Calculations on CH4 on the Ru(0001) surface covered by one monolayer of H occupying fcc threefold hollows (non-dissociative adsorption, θ = 0.99 nm⁻²) with rev-vdW-DF2 (remark: not checked against measurements) yield a ΔE_ads (negative means binding) of -0.12 eV.
Calculations on the gas-phase reaction Ir(Me-amd)(CO)2 → Ir(CO)2 + Me-amd (Me-amd: N,N'-dimethylacetamidinato) with PBE0-D3(BJ) (remark: not checked against measurements; spin-orbit coupling is treated only roughly) yield a bond dissociation energy at 298 K (as an enthalpy) of 411.2 kJ mol⁻¹ and a reaction entropy at 298 K and 1 bar of 178 J/(mol K).
With HSE06 on r²SCAN geometries, we obtain for an O atom (bonded to 1 In, 1 Ga and 2 Zn; 2.50 Å from the defect) at an O vacancy holding two H (charge 0; as two H on metals; the missing O was bonded to 1 In, 1 Ga and 2 Zn; nearest metals Zn at 1.9 Å, Ga at 1.9 Å, Zn at 2.2 Å, In at 2.8 Å and Ga at 3.4 Å) in amorphous In-Ga-Zn oxide (In:Ga:Zn = 3:1:2) (remark: such values missed their lab check; a learned potential made the glass) an oxygen-17 quadrupolar coupling C_Q of -2.29 MHz.
Calculations on titanium disilicide (TiSi2) (space group Fddd, #70) (stoichiometric compound, lattice parameters in the order a < b < c) with PBEsol + transition-state theory with r²SCAN vibrations (remark: the same calculation in r2SCAN missed its lab check on diffusion in compounds; leaves out a mechanism that could be faster; a lower path may exist) yield an activation energy for net-transport (not tracer) diffusion of Ti along the a axis at 300 °C of 5.09 eV, a log₁₀(D_a / cm² s⁻¹) for net Ti transport at 100 °C (non-tracer) of -68.0, a log₁₀(D_a / cm² s⁻¹) for net Ti transport at 300 °C (non-tracer) of -44.2 and a log₁₀(D_a / cm² s⁻¹) for net Ti transport at 400 °C (non-tracer) of -37.5.